r2SCAN predicts that WCo$_{2}$Ir$_{4}$Ga (No. 123) has a density of 17.45 g/cm³, an energy above competing phases of 57 meV/atom, a cohesive energy of 6.33 eV/atom and a states at Fermi level of 0.43 per eV per atom.
PBE gives L12 YPd$_{3}$ (No. 221) a density of 9.63 g/cm³, an energy above competing phases of -163 meV/atom, a cohesive energy of 4.69 eV/atom and a states at Fermi level of 0.44 per eV per atom.
r²SCAN+U gives Al$_{3}$V$_{5}$O$_{12}$ (No. 1) a density of 4.59 g/cm³ and an energy above competing phases of 37 meV/atom.
r²SCAN+rVV10 gives ordered Sc$_{0.5}$Al$_{0.5}$N (No. 156) a density of 3.70 g/cm³, an energy above competing phases of 220 meV/atom and a cohesive energy of 6.14 eV/atom.
r2SCAN gives TiRuOsSi (No. 216) a density of 11.39 g/cm³, an energy above competing phases of -3 meV/atom and a cohesive energy of 6.78 eV/atom.
r2SCAN gives GdFe$_{6}$Sn$_{6}$ (No. 191) a density of 8.68 g/cm³, an energy above competing phases of 72 meV/atom, a cohesive energy of 4.04 eV/atom and a states at Fermi level of 0.40 per eV per atom.
r2SCAN predicts that KCl$_{2}$ (No. 12) has a density of 1.90 g/cm³, an energy above competing phases of 10 meV/atom and a cohesive energy of 2.68 eV/atom.
PBEsol gives CsBiHf$_{2}$O$_{6}$ (No. 26) a density of 9.11 g/cm³.
r2SCAN gives Cs$_{2}$SiP$_{2}$ (No. 72) a density of 3.53 g/cm³, an energy above competing phases of -133 meV/atom and a cohesive energy of 3.18 eV/atom.
r2SCAN predicts that magnesium cobalt sulfide (No. 166) has a density of 3.43 g/cm³, a cohesive energy of 3.90 eV/atom and a states at Fermi level of 0.106 per eV per atom.
r2SCAN gives ordered TlHg$_{0.5}$Zn$_{0.5}$F$_{3}$ (No. 148) a density of 8.22 g/cm³, an energy above competing phases of 7 meV/atom and a cohesive energy of 3.18 eV/atom.
r²SCAN+rVV10 gives La$_{3}$Cu$_{3}$Sb$_{4}$ (No. 220) a density of 7.63 g/cm³, an energy above competing phases of -17 meV/atom and a cohesive energy of 4.59 eV/atom.
r2SCAN predicts that NaLiSi$_{3}$O$_{7}$ (No. 20) has a density of 2.51 g/cm³, an energy above competing phases of 40 meV/atom and a cohesive energy of 5.85 eV/atom.
r2SCAN predicts that Na3Tl2Pb2F9 (C2/m) has a density of 6.47 g/cm³, an energy above competing phases of 65 meV/atom and a cohesive energy of 3.78 eV/atom.
r²SCAN+rVV10 predicts that BaHgSn (No. 186) has a density of 7.59 g/cm³, a cohesive energy of 2.86 eV/atom and a states at Fermi level of 0.08 per eV per atom.
r²SCAN+rVV10 predicts that NaLiBe3O4 (P-6m2) has a density of 1.82 g/cm³ and a cohesive energy of 5.25 eV/atom.